Calculations on the (010) surface of Li2CaBr4 in C2/m (8.5 Å film) with PET-MAD-S 1.6+D3(BJ) (machine-learned potential) yield a surface energy of 0.39 J m⁻².
Calculations on a (1 1 1) slab of Ba2H6Mg in Fm-3m, no. 225 (13.8 Å thick layer) with r²SCAN yield a surface energy of 0.32 J m⁻².
With PET-MAD-S 1.6 (machine-learned potential), we obtain for a (1 0 0) slab of Al2MgZn2 in I4/mmm, no. 139 (11.6 Å thick layer) a surface energy of 1.12 J m⁻².
With optB88-vdW, we obtain for the (110) surface of MgTi4Rh5 in P4/mmm (8.8 Å film) (remark: doubtful: it includes the strain energy of another functional's geometry) a surface energy of 1.81 J m⁻².